Calculated properties

- otherwise H-saturated Ge(001)(2×1), reaction PH3(g) → PH2* + H* (dissociative adsorption) at the two atoms of one dimer (bare Ge and bare Ge), 2.56 nm² cell: r²SCAN+rVV10 new P-Ge bond length in the product 2.34 Å, new H-Ge bond length in the product 1.54 Å